Relaxed structures from a DFT study of O3 adsorbed on Ge(110), with one H on each top Ge atom

They can include metastable forms and reference structures, such as a clean host or a free molecule. Learned potentials proposed many of the starting structures, and made any amorphous part.

A slab (Ge60H24O3), relaxed in r2SCAN+rVV10 with the first 24 atoms held:
87
Lattice="11.9997 0 0 0 11.3135 0 0 0 27" pbc="T T F"
H 2 0.518 5
H 6 0.518 5
H 10 0.518 5
H 0 3.724 5
H 4 3.724 5
H 8 3.724 5
H 2 6.175 5
H 6 6.175 5
H 10 6.175 5
H 0 9.381 5
H 4 9.381 5
H 8 9.381 5
Ge 2 1.414 6.253
Ge 6 1.414 6.253
Ge 10 1.414 6.253
Ge 0 2.828 6.253
Ge 4 2.828 6.253
Ge 8 2.828 6.253
Ge 2 7.071 6.253
Ge 6 7.071 6.253
Ge 10 7.071 6.253
Ge 0 8.485 6.253
Ge 4 8.485 6.253
Ge 8 8.485 6.253
Ge 9.991 0.006 8.228
Ge 7.998 4.245 8.233
Ge 11.991 4.234 8.232
Ge 1.999 5.631 8.187
Ge 6.001 5.659 8.233
Ge 10 5.653 8.233
Ge 4.001 9.903 8.243
Ge 8.008 9.901 8.225
Ge 11.99 9.906 8.243
Ge 2 11.312 8.234
Ge 6.008 11.311 8.236
Ge 4.009 4.229 8.26
Ge 1.981 7.093 10.113
Ge 1.994 1.413 10.226
Ge 6.029 1.399 10.237
Ge 9.969 1.409 10.223
Ge 11.974 2.799 10.211
Ge 7.996 2.866 10.249
Ge 6.021 7.112 10.194
Ge 10.004 7.051 10.236
Ge 3.995 8.48 10.236
Ge 8.028 8.497 10.217
Ge 11.981 8.489 10.241
Ge 4.021 2.789 10.267
Ge 1.952 5.525 11.945
Ge 9.992 0.01 12.223
Ge 11.962 4.173 12.219
Ge 4.059 4.35 12.179
Ge 6.019 5.771 12.21
Ge 3.978 9.887 12.237
Ge 8.014 9.873 12.23
Ge 11.994 9.907 12.239
Ge 1.991 11.305 12.2
Ge 6.006 11.269 12.206
Ge 7.982 4.299 12.25
Ge 10.027 5.672 12.263
O 1.862 6.856 13.176
O 4.098 3.839 13.885
Ge 9.973 1.46 14.188
Ge 0.014 2.787 14.219
Ge 7.957 2.828 14.19
Ge 5.943 7.132 14.238
Ge 10.062 7.114 14.24
Ge 8.007 8.447 14.215
Ge 6.114 1.232 14.274
Ge 1.914 1.256 14.273
Ge 4.089 8.741 14.391
Ge 11.858 8.78 14.398
O 1.887 6.272 14.544
Ge 4.022 2.333 14.824
Ge 1.965 7.925 15.308
H 11.286 9.852 15.35
H 1.633 0.216 15.379
H 6.487 0.238 15.388
H 9.924 0.573 15.446
H 0.024 3.711 15.448
H 5.96 6.182 15.447
H 8.032 9.38 15.441
H 4.606 9.837 15.352
H 7.945 3.69 15.467
H 10.047 6.204 15.483
H 4.012 2.83 16.281
H 1.981 7.644 16.825

A slab (Ge60H24O3), relaxed in r2SCAN+rVV10 with the first 24 atoms held:
87
Lattice="11.9997 0 0 0 11.3135 0 0 0 27" pbc="T T F"
H 2 0.518 5
H 6 0.518 5
H 10 0.518 5
H 0 3.724 5
H 4 3.724 5
H 8 3.724 5
H 2 6.175 5
H 6 6.175 5
H 10 6.175 5
H 0 9.381 5
H 4 9.381 5
H 8 9.381 5
Ge 2 1.414 6.253
Ge 6 1.414 6.253
Ge 10 1.414 6.253
Ge 0 2.828 6.253
Ge 4 2.828 6.253
Ge 8 2.828 6.253
Ge 2 7.071 6.253
Ge 6 7.071 6.253
Ge 10 7.071 6.253
Ge 0 8.485 6.253
Ge 4 8.485 6.253
Ge 8 8.485 6.253
Ge 2 0.008 8.239
Ge 10.002 0.004 8.237
Ge 3.998 4.243 8.246
Ge 8.004 4.245 8.241
Ge 11.998 4.231 8.234
Ge 1.988 5.649 8.229
Ge 6.001 5.652 8.229
Ge 10.011 5.655 8.233
Ge 0.003 9.906 8.233
Ge 3.992 9.899 8.229
Ge 8.009 9.898 8.232
Ge 6.002 11.3 8.209
Ge 2.003 1.42 10.237
Ge 6.001 1.427 10.17
Ge 9.999 1.417 10.233
Ge -0.001 2.833 10.24
Ge 8.005 2.833 10.242
Ge 1.969 7.054 10.22
Ge 6 7.076 10.209
Ge 10.028 7.071 10.224
Ge 3.97 8.446 10.191
Ge 0.004 8.526 10.247
Ge 8.021 8.463 10.21
Ge 3.999 2.833 10.254
Ge 5.992 11.128 11.987
Ge 9.972 0.038 12.248
Ge 11.998 4.23 12.245
Ge 4.019 4.257 12.249
Ge 7.991 4.269 12.224
Ge 1.996 5.649 12.221
Ge 6.001 5.683 12.205
Ge 10.008 5.666 12.222
Ge 3.95 9.822 12.19
Ge 8.044 9.846 12.217
Ge 0.007 9.969 12.246
Ge 2.042 0.04 12.252
O 5.856 1.001 13.379
Ge 2.082 1.462 14.248
Ge 9.937 1.466 14.236
Ge 0.009 2.78 14.214
Ge 1.974 7.09 14.185
Ge 5.998 7.085 14.195
Ge 10.016 7.108 14.194
Ge 3.986 8.448 14.201
Ge 0.002 8.506 14.183
Ge 7.999 8.464 14.217
Ge 3.879 3.13 14.415
Ge 8.146 3.146 14.382
O 5.363 0.235 14.543
H 3.264 4.224 15.318
H 8.778 4.24 15.273
H 0.003 3.705 15.448
H 6.003 6.151 15.425
H 3.963 9.372 15.428
H 7.991 9.398 15.438
H 2.063 0.547 15.486
H 9.933 0.554 15.477
Ge 6.029 2.587 15.477
H 1.918 6.217 15.45
H 10.072 6.232 15.457
H 0.009 9.377 15.454
O 6.071 0.744 15.657
H 6.095 2.976 16.968

A slab (Ge60H24O3), relaxed in r2SCAN+rVV10 with the first 24 atoms held:
87
Lattice="11.9997 0 0 0 11.3135 0 0 0 27" pbc="T T F"
H 2 0.518 5
H 6 0.518 5
H 10 0.518 5
H 0 3.724 5
H 4 3.724 5
H 8 3.724 5
H 2 6.175 5
H 6 6.175 5
H 10 6.175 5
H 0 9.381 5
H 4 9.381 5
H 8 9.381 5
Ge 2 1.414 6.253
Ge 6 1.414 6.253
Ge 10 1.414 6.253
Ge 0 2.828 6.253
Ge 4 2.828 6.253
Ge 8 2.828 6.253
Ge 2 7.071 6.253
Ge 6 7.071 6.253
Ge 10 7.071 6.253
Ge 0 8.485 6.253
Ge 4 8.485 6.253
Ge 8 8.485 6.253
Ge 2 0.001 8.236
Ge 5.999 -0.001 8.231
Ge 10 -0.001 8.233
Ge 0.001 4.244 8.234
Ge 3.998 4.244 8.233
Ge 8 4.248 8.228
Ge 1.999 5.661 8.235
Ge 5.998 5.659 8.236
Ge 10.001 5.659 8.236
Ge -0.001 9.897 8.235
Ge 4.001 9.897 8.234
Ge 8 9.898 8.234
Ge 2 1.415 10.227
Ge 6 1.414 10.218
Ge 10 1.414 10.222
Ge -0.001 2.833 10.227
Ge 4.001 2.833 10.227
Ge 7.999 2.831 10.219
Ge 2.001 7.073 10.23
Ge 6.003 7.067 10.232
Ge 9.996 7.07 10.23
Ge 4.001 8.49 10.233
Ge 7.998 8.492 10.234
Ge 11.998 8.49 10.233
Ge 2.001 0.004 12.222
Ge 6 0.03 12.229
Ge 9.993 0.017 12.224
Ge 0.001 4.245 12.222
Ge 4.001 4.24 12.225
Ge 8.001 4.224 12.219
Ge 6.004 5.649 12.228
Ge 2.001 5.658 12.221
Ge 9.994 5.651 12.225
Ge 4.008 9.911 12.221
Ge 7.994 9.914 12.223
Ge 11.995 9.91 12.223
Ge 2.002 1.435 14.193
Ge 5.993 1.442 14.222
Ge 10.005 1.434 14.211
Ge 0.002 2.817 14.195
Ge 3.997 2.823 14.208
Ge 7.998 2.814 14.242
Ge 2.002 7.093 14.189
Ge 6.003 7.088 14.195
Ge 9.995 7.09 14.191
Ge 4.004 8.475 14.189
Ge 7.998 8.481 14.193
Ge 11.997 8.473 14.19
H 1.996 0.535 15.443
H 5.982 0.502 15.434
H 10.034 0.503 15.432
H 0.01 3.719 15.443
H 3.975 3.734 15.446
H 8 3.856 15.371
H 2.001 6.199 15.443
H 9.995 6.199 15.447
H 4.002 9.366 15.444
H 8 9.374 15.447
H 11.997 9.363 15.446
H 6.001 6.197 15.451
O 8.107 1.699 16.894
O 6.195 2.718 17.145
O 7.359 2.458 17.613

A slab (Ge60H24O3), relaxed in r2SCAN+rVV10 with the first 24 atoms held:
87
Lattice="11.9997 0 0 0 11.3135 0 0 0 27" pbc="T T F"
H 2 0.518 5
H 6 0.518 5
H 10 0.518 5
H 0 3.724 5
H 4 3.724 5
H 8 3.724 5
H 2 6.175 5
H 6 6.175 5
H 10 6.175 5
H 0 9.381 5
H 4 9.381 5
H 8 9.381 5
Ge 2 1.414 6.253
Ge 6 1.414 6.253
Ge 10 1.414 6.253
Ge 0 2.828 6.253
Ge 4 2.828 6.253
Ge 8 2.828 6.253
Ge 2 7.071 6.253
Ge 6 7.071 6.253
Ge 10 7.071 6.253
Ge 0 8.485 6.253
Ge 4 8.485 6.253
Ge 8 8.485 6.253
Ge 1.997 0 8.232
Ge 10.002 0.003 8.241
Ge 3.999 4.245 8.23
Ge 8.002 4.244 8.228
Ge 11.998 4.239 8.242
Ge 1.998 5.657 8.234
Ge 6.003 5.655 8.23
Ge 10.002 5.657 8.235
Ge 3.996 9.9 8.23
Ge 8.002 9.9 8.234
Ge 11.996 9.897 8.236
Ge 6 11.31 8.228
Ge 2 1.414 10.221
Ge 5.999 1.413 10.214
Ge 9.999 1.414 10.241
Ge -0.001 2.828 10.243
Ge 4.001 2.83 10.218
Ge 8 2.829 10.216
Ge 1.994 7.068 10.228
Ge 6.002 7.075 10.215
Ge 9.997 7.063 10.234
Ge 4.001 8.481 10.215
Ge 8.005 8.49 10.228
Ge 11.997 8.488 10.233
Ge 6.008 0.001 12.202
Ge 7.98 4.238 12.204
Ge 3.996 4.252 12.203
Ge 1.986 5.654 12.222
Ge 5.994 5.665 12.202
Ge 9.985 5.653 12.236
Ge 0.004 9.899 12.231
Ge 4.013 9.892 12.203
Ge 8.014 9.906 12.223
Ge 2.015 11.3 12.2
Ge 10.021 0.023 12.253
Ge 11.975 4.229 12.251
Ge 2.093 1.396 14.166
Ge 5.969 1.419 14.175
Ge 4.028 2.819 14.16
Ge 7.91 2.845 14.191
Ge 2.007 7.096 14.19
Ge 5.996 7.08 14.18
Ge 9.993 7.088 14.205
Ge 0 8.468 14.202
Ge 4.007 8.476 14.179
Ge 7.99 8.466 14.194
Ge 9.677 1.228 14.372
Ge 0.328 3.01 14.358
O 11.01 2.113 15.138
H 9.316 0.145 15.398
H 2.094 0.525 15.433
H 5.945 0.506 15.408
H 4.005 3.697 15.424
H 7.918 3.767 15.415
H 0.704 4.072 15.406
H 5.99 6.179 15.428
H 4.011 9.375 15.429
H 2.033 6.219 15.453
H 9.998 6.188 15.454
H 7.964 9.345 15.456
H 11.996 9.369 15.45
O 7.6 1.638 17.185
O 8.683 2.032 17.602

A slab (Ge60H24O3), relaxed in r2SCAN+rVV10 with the first 24 atoms held:
87
Lattice="11.9997 0 0 0 11.3135 0 0 0 27" pbc="T T F"
H 2 0.518 5
H 6 0.518 5
H 10 0.518 5
H 0 3.724 5
H 4 3.724 5
H 8 3.724 5
H 2 6.175 5
H 6 6.175 5
H 10 6.175 5
H 0 9.381 5
H 4 9.381 5
H 8 9.381 5
Ge 2 1.414 6.253
Ge 6 1.414 6.253
Ge 10 1.414 6.253
Ge 0 2.828 6.253
Ge 4 2.828 6.253
Ge 8 2.828 6.253
Ge 2 7.071 6.253
Ge 6 7.071 6.253
Ge 10 7.071 6.253
Ge 0 8.485 6.253
Ge 4 8.485 6.253
Ge 8 8.485 6.253
Ge 2.001 -0.001 8.233
Ge 6 0 8.236
Ge 9.999 -0.001 8.231
Ge 0 4.248 8.228
Ge 4.001 4.244 8.234
Ge 7.999 4.244 8.234
Ge 2.001 5.659 8.236
Ge 6 5.661 8.235
Ge 9.999 5.659 8.236
Ge 0 9.898 8.234
Ge 4 9.897 8.235
Ge 8.001 9.897 8.234
Ge 2 1.414 10.222
Ge 6.001 1.415 10.227
Ge 10 1.414 10.219
Ge -0.001 2.831 10.218
Ge 3.999 2.833 10.227
Ge 8.002 2.833 10.227
Ge 1.997 7.069 10.23
Ge 6.002 7.073 10.23
Ge 10.003 7.067 10.232
Ge -0.001 8.492 10.234
Ge 3.998 8.49 10.233
Ge 8.002 8.49 10.233
Ge 1.994 0.017 12.224
Ge 6.001 0.004 12.222
Ge 10.001 0.031 12.23
Ge 0.002 4.223 12.217
Ge 4.001 4.245 12.222
Ge 8.002 4.24 12.225
Ge 10.005 5.649 12.228
Ge 1.995 5.651 12.225
Ge 6.002 5.658 12.222
Ge 3.995 9.91 12.223
Ge 8.009 9.911 12.222
Ge 11.994 9.914 12.224
Ge 2.007 1.434 14.21
Ge 6.003 1.435 14.193
Ge 9.995 1.442 14.223
Ge 0.001 2.816 14.239
Ge 4.004 2.817 14.195
Ge 7.998 2.823 14.209
Ge 1.995 7.09 14.191
Ge 6.002 7.093 14.189
Ge 10.004 7.088 14.195
Ge 3.998 8.472 14.19
Ge 8.005 8.475 14.189
Ge 11.998 8.48 14.194
H 2.034 0.503 15.432
H 5.996 0.535 15.443
H 9.986 0.501 15.434
H 4.011 3.718 15.444
H 7.975 3.733 15.447
H 0.005 3.858 15.368
H 1.996 6.199 15.447
H 6.001 6.199 15.443
H 0.001 9.374 15.448
H 3.997 9.364 15.445
H 8.004 9.367 15.444
H 10.002 6.197 15.451
O 0.118 1.698 16.902
O 10.207 2.719 17.152
O 11.372 2.462 17.618
